First-principles data

- GeSi7 in Amm2, #38, biaxial ε∥ = -1%, (100) plane: Tersoff (force field) E_strained − E_unstrained 2.538 meV atom⁻¹, average in-plane normal stress (+ tensile, − compressive) -2.026 GPa
- AlPO4 in P63mc: PBE a 5.336 Å, lattice constant c 8.706 Å, D_calc 1.887 g/cm^3, average nearest-neighbor distance ⟨dNN⟩ 1.564 Å, minimum first-shell distance around Al 1.737 Å, largest Al–ligand distance in the first coordination shell 1.737 Å; vs experiment: AlPO4 (trigonal, P3121): density 2.556 g/cm³ (single crystal, 298 K)
- SnSi4C5 in I-4, #82: PBEsol bulk modulus K 203 GPa
- Al3P2As in P3m1, #156: PBE calculated bandgap 1.37 eV